Calculated properties

Crystal, Symmetry, System, Functional, Remark, Result
H-covered Ru(101̄1) surface (atomic H adlayer), -, 0.93 nm² surface supercell, optB88-vdW//rev-vdW-DF2, -, "ΔE_f per adsorbate at 17.3 nm^-2 vs. H₂(g), mean -0.44 eV; ΔE_f per adsorbate at 22.7 nm^-2 vs. H₂(g), mean -0.36 eV; ΔE_f per adsorbate at 23.8 nm^-2 vs. H₂(g), mean -0.34 eV"
4H-SiC, -, "vacancy–vacancy defect pair (V_{Si}–V_{Si}), both on k sites of Si, spin moment 2 μB in charge state 0 and 3 μB in charge state -1", DD-r2SCAN, the same atoms are lower as another defect; the spin is unsure; may be a broken-symmetry spin state, (0/-1) thermodynamic transition level above the valence band edge 1.86 eV; (0/-1) thermodynamic transition level below the conduction band edge 1.64 eV
densified glassy SiO₂, -, "one CH4 molecule, static structure, most stable location in one simulation box, center-to-nearest-atom distance in undisturbed glass: 2.97 Å, shortest contact: H···O 2.52 Å", r2SCAN+rVV10, the glass is a bond-switching model, net Bader charge on the molecule 0.01 e; max. bond length (molecule) 1.090 Å; maximum displacement magnitude among the glass matrix atoms 0.10 Å; glass-network distortion energy ΔE_dist 0.02 eV
the gas-phase dissociation CrBr → Cr + Br, -, -, ωB97M-V//ωB97X-D3(BJ), "not checked against measurements; includes a large, rough spin-orbit shift", dissociation energy at 0 K 3.27 eV
amorphous InGaZnO_x (In/Ga/Zn molar ratio 1/3/2), -, "O atom (bonded to 2 Ga and 1 Zn; 3.98 Å from the defect) at an O vacancy holding two H (charge +2; as one H on metal and a hydroxyl; the missing O was bonded to 2 In, 1 Ga and 1 Zn; nearest metals Ga at 1.7 Å, In at 2.2 Å, Zn at 2.6 Å, In at 2.7 Å and Ga at 3.7 Å)", LAK on r2SCAN geometries, such values missed their lab check; a learned potential made the glass, ¹⁷O quadrupole coupling constant (C_Q) 4.25 MHz
Al(CH3)Cl2 adsorbed on Al/Co-terminated CoAl(110), -, -, optB88-vdW//rev-vdW-DF2, "the same calculation in rev-vdW-DF2 missed its lab check on binding energies; some starts fell apart, so it may be short-lived", "ΔG_ads (harmonic approximation, 200 °C, 10 Pa) -0.47 eV; ΔG_ads (harmonic approximation, 300 °C, 10 Pa) -0.22 eV; ΔG_ads (harmonic approximation, 400 °C, 10 Pa) 0.04 eV"
monoclinic HfO2, P21/c, "C on O's site, charge +3, spin 1/2, on the O site with 3 Hf at a mean 2.08 Å, about C1 symmetry, nucleus: Hf with 6 O at 2.06 to 2.19 Å and 1 C at 2.31 Å, 2.31 Å from the atom with the most spin", r2SCAN on HSE06 geometries, the isotropic part lacks core polarization, A_iso(¹⁷⁷Hf) 16.6 MHz; ¹⁷⁷Hf dipolar HFC A_dip (A∥ = A_iso + 2A_dip) 10.6 MHz
substitutional O on the Ti site 1.3 Å below the Si-terminated C49-TiSi₂(021) surface, -, "axes a < c < b, O relaxes off the site", rev-vdW-DF2, this method missed its lab check on pure metals; the real surface would probably be partly covered by its own adatoms, "incorporation energy of O in place of Ti (vs. gaseous H₂O less H₂ for O, crystalline Ti for the removed atom) 1.73 eV; E_seg (vs. equivalent site 4.5 Å deep, negative when this site is preferred) -1.57 eV"
N dangling bond (backed by two Si) near the interface of Si₄O₅N₂ on Si(001), -, "in a-Si₄O₅N₂ 3.7 Å from interface 2, Fermi energy at the Si valence-band edge, against the isolated H₂ molecule", HISS, one site in one model; not checked against measurements, "defect formation energy with the hydrogen-passivated site as the starting structure, charge 0 2.93 eV; defect formation energy with the hydrogen-passivated site as the starting structure, charge -1 3.19 eV"
orthorhombic Si₂N₂O, Cmc2₁, "tin interstitial defect (Snᵢ), ground-state configuration along the migration path", HSE06, not checked against measurements, relaxation volume of the defect with charge 0 13.6 Å^3
Rh(cyclo[CCHCHCHCH])(C2H4)2 adsorbed on Si-terminated MnP-type RhSi(011) (axes b < a < c), -, -, rev-vdW-DF2, this method missed its lab check, formation energy referenced to solid Rh and gas-phase CH₄ and H₂ 8.67 eV
gas-phase reaction LaCp2(SH) → LaCp2 + SH, -, -, CCSD(T)//PBE0-D3(BJ), not checked against measurements; a large T1 diagnostic, bond dissociation enthalpy at 298 K 400.2 kJ/mol
cubic-derived (Fm-3m) ZrO₂ (110) film with 3 layers of metal ions and vacuum on both sides, -, "clean surface, symmetry-constrained", one-shot HSE06 on r2SCAN+rVV10 orbitals and geometries, not checked against measurements, bulk energy of the parent phase with respect to monoclinic P21/c bulk 174.4 meV per cation
gas-phase dissociative electron attachment e⁻ + ZnMe(SiMe3) → ZnMe⁻ + SiMe3, -, -, r2SCAN-D4//ωB97X-D3(BJ), not checked against measurements, thermochemical threshold E_th(0 K) 1.99 eV
Ag_4 cluster on monolayer WS₂, -, not reacted with the substrate, r2SCAN+rVV10, this method missed its lab check, energy of the heaped or upright form less the flat-lying form -0.14 eV
ZrO₂:La (6.25 cat%) in the monoclinic P21/c phase with compensating V_O on 1.56% of sites, -, "+1% biaxial strain relative to the polar phase's (111) plane, lowest-energy orientation for this phase, one Zr₃₀La₂O₆₃ SQS cell", r2SCAN+rVV10, -, average Bader charge per La atom 2.13 e; average Bader charge per Zr atom 2.67 e; average Bader charge per O atom -1.34 e
asymmetric 40.5° grain boundary (5 -14 3)/(-5 -13 6) (Σ23) in fcc Rh, -, -, RPBE, not checked against measurements, γ_GB 1.52 J m⁻²
zincblende SiGe, -, "vacancy–vacancy defect pair (V_{Ge}–V_{Si}), an ordered alloy, charge -2, spin 1, about Cs symmetry, nucleus: Si with 3 Ge at 2.47 to 2.62 Å and 2 Si at 2.77 to 2.79 Å, 4.33 Å from the atom with the most spin", r2SCAN on HSE06 geometries, -, ∫(ρ↑ − ρ↓) dV over the atom's Voronoi cell 0.028 electrons
HBr/ε-TaN(101̄1) (N-terminated surface), -, -, RPBE//rev-vdW-DF2, the same calculation in rev-vdW-DF2 missed its lab check on binding energies, "ΔG_ads (harmonic approximation, 200 °C, 10 Pa) 0.75 eV; ΔG_ads (harmonic approximation, 300 °C, 10 Pa) 0.97 eV; ΔG_ads (harmonic approximation, 400 °C, 10 Pa) 1.18 eV"
cubic MgO, Fm3̄m, "cleavage on the (100) plane, both surfaces Mg–O terminated, initial interplanar distance 2.10 Å at the cleavage plane", r2SCAN+rVV10 on r2SCAN geometries, not checked against measurements, "relaxed work of separation W_sep in the 1×1 surface cell (both surfaces combined) 2.58 J m⁻²; unrelaxed work of separation (both surfaces combined) 2.62 J m⁻²; ideal cleavage strength (rigid separation, estimated at the opening where the r2SCAN stress peaks) 21.0 GPa"
a-Si₃N₄ slab terminated by NH₂ (4.3 nm⁻²) and NH (4.3 nm⁻²), -, "reaction AcOH → OAc* + H* (by O-H scission, opening one of the surface's Si-N bonds; AcOH = acetic acid), 1.16 nm² surface unit cell", ωB97M-V//r2SCAN+rVV10, r2SCAN+rVV10 missed its lab check on barriers; its edge-sharing tetrahedra may be unusually reactive; one patch of a glass that a learned potential made; the slab has a lower form, ΔE‡ (from the adsorbed state) 0.42 eV; transition-state energy referenced to the reactants at infinite separation -0.52 eV
a-InGaZnO₄:O_i, -, "where the defect of charge 0 is a peroxide species, first O coordinated to Ga at 1.91 Å and In at 2.13 Å, second to In at 2.19 and 2.33 Å, E_F at the bottom of the conduction band, with respect to 1/2 O₂", DD-PBE0, "a learned potential made the glass; not checked against measurements, and a related check on crystals missed; a single hole may be bound too weakly; one site in one model", "defect formation energy, q = -1 -0.16 eV"
product complex of the gas-phase ligand exchange Ti(N(CH3)2)3Cp + AlH3 → TiH(N(CH3)2)2Cp + AlH2(N(CH3)2), -, singlet spin state, ωB97M-V//ωB97X-D3(BJ), not checked against measurements, enthalpy change from the free reactants at 298 K -168.7 kJ/mol
amorphous InGaZnO_x (In/Ga/Zn molar ratio 4/2/3), -, "O atom (bonded to 2 In and 2 Ga; 3.69 Å from the defect) at interstitial H (charge +1; as a hydroxyl; nearest metals Zn at 2.3 Å, Zn at 2.6 Å, Zn at 2.7 Å, In at 2.8 Å and In at 2.8 Å)", r²SCAN, "not checked against measurements; a learned potential made the glass; without the cell's charged background, about 0.2 eV higher per unit of positive charge; with the core hole its sign may differ", initial-state O 1s core-level binding energy shift relative to the O average in the defect-free film 0.03 eV; initial-state ΔBE(O 1s) vs. the same atom without the defect 0.18 eV
non-crystalline In-Zn oxide of metal composition In:Zn = 1:3, -, "O atom (neighbours Zn at 1.90 Å (which has 3 O), Zn at 2.08 Å (4 O), Zn at 2.14 Å (4 O), In at 2.21 Å (5 O); 2.59 Å from the defect) at an O vacancy holding two H (charge +1; as two H on metals; the missing O was bonded to 2 In and 2 Zn; nearest metals Zn at 1.8 Å, Zn at 2.4 Å, In at 2.5 Å, In at 2.6 Å and Zn at 2.7 Å)", r²SCAN, a learned potential made the glass; the structure isn't a minimum in HSE06; this form is never the stable one in HSE06, s-orbital spin population in the atom's PAW sphere 0.001 electrons; on-site p spin magnetisation within the PAW radius 0.069 electrons
atomic Cl adsorbed on Mo(110), -, -, detailed balance with unit sticking on RPBE//rev-vdW-DF2, the same calculation in rev-vdW-DF2 missed its lab check on binding energies, base-10 logarithm of the desorption rate constant in s⁻¹ at 200 °C -25.8; base-10 logarithm of the desorption rate constant in s⁻¹ at 300 °C -18.8; base-10 logarithm of the desorption rate constant in s⁻¹ at 400 °C -13.8
amorphous Al₂O₃ film surface with an areal OH density of 7.2/nm², -, "reaction Hf(MeCp)2Me(OMe) → Hf(MeCp)2(OMe)* + Me* (Hf(MeCp)2Me(OMe) = methoxo(methyl)bis(methylcyclopentadienyl)hafnium), 2.22 nm² surface unit cell", r2SCAN+rVV10, not checked against measurements; one patch of a glass that a learned potential made; other bonds change too; the slab has a lower form, E(adsorbed products) − E(separated reactants) -0.76 eV
the gas-phase dissociation SnCl3(StBu) → SnCl3 + StBu, -, -, ωB97M-V//ωB97X-D3(BJ), not checked against measurements, dissociation energy at 0 K 2.86 eV
a-In-Ga-Zn-O (In:Ga:Zn = 1:1:2) containing an H_i defect, -, site-averaged, r²SCAN, "a learned potential made the glass; not checked against measurements; some of its traps are shallow in r2SCAN, and may ionise in a larger cell", energy of a hydroxyl with two nearby trapped electrons relative to the hydride in charge state -1 -0.39 eV
gaseous ZnBrI⁺, -, "doublet, cation of: bromoiodozinc", ωB97X-D3(BJ), -, harmonic vibrational frequency of mode 1 of 4 (ascending order) 50 cm-1; harmonic vibrational frequency of mode 2 of 4 (ascending order) 56 cm-1; harmonic vibrational frequency of mode 3 of 4 (ascending order) 156 cm-1; harmonic vibrational frequency of mode 4 of 4 (ascending order) 390 cm-1
lone Au atom on substrate-free pristine single-layer graphene, -, "adatom at its adsorption site, supercell with 72 sheet atoms", r2SCAN+rVV10, -, work function of the atom-bearing side 4.62 eV
amorphous InGaZnO_x (In/Ga/Zn molar ratio 2/1/2), -, "In atom (bonded to 5 O; 3.91 Å from the defect) at interstitial H (charge -1; as H on metal; nearest metals Zn at 1.7 Å, Zn at 1.7 Å, In at 2.7 Å, In at 3.2 Å and Zn at 3.4 Å)", r²SCAN, "not checked against measurements; a learned potential made the glass; usually not the lowest form at this charge; without the cell's charged background, about 0.2 eV higher per unit of positive charge; with the core hole its sign may differ", initial-state In 1s core-level binding energy shift relative to the In average in the defect-free film -0.62 eV; initial-state ΔBE(In 1s) vs. the same atom without the defect -0.17 eV